First-principles data

CaLaIn2 [P4/mmm] by DFT (r2SCAN) -> absorption of a small sphere in water (400 to 700 nm) 20 μm²/μm³, absorption of a small sphere in water (700 to 1350 nm) 5.1 μm²/μm³
ZnCrPa2O8 [C2/m] by DFT (r2SCAN) -> largest spin moment within a sphere 1.65 μB
BaBi3 [C2/m] by r²SCAN+rVV10 -> unscreened plasma energy of free electrons 2.57 eV, least unscreened plasma energy over polarisations 1.67 eV, lowest plasmon 11.20 eV, sunlight absorbed by an opaque piece 50 %, daylight through a 10 nm film 18 %, width of hyperbolic range 0.00 eV
Ba2Pd4ZnAs3 [P-4m2] by DFT (r2SCAN) -> width of hyperbolic range 0.00 eV, mean interband ε2 from 800 to 2500 nm 24
Ba3SrCl4F4 [P4mm] by DFT (r2SCAN) -> mean Bader basin volume (Ba) 24.0 Å³, mean Bader basin volume (Sr) 17.9 Å³, mean Bader basin volume (Cl) 31.0 Å³, mean Bader basin volume (F) 14.1 Å³
SrCu(SeO4)2 [P-1] by DFT (r2SCAN) -> volume 12.9 Å³ per atom
CsK2GaSb2 [Ibam] by r²SCAN+rVV10 -> electrons per atom (filled shells, Cs 5p) 6.0, band centre from the valence band top (filled shells, Cs 5p) -10.12 eV, electrons per atom (filled shells, K 3p) 6.0, band centre from the valence band top (filled shells, K 3p) -14.74 eV, electrons per atom (filled shells, Ga 4s) 1.2, band centre from the valence band top (filled shells, Ga 4s) -6.12 eV
La3Rh2Ga3 [P-62m] by DFT (r2SCAN) -> wavelength (dip in reflectance) 460 nm, reflectance (dip in reflectance) 47 %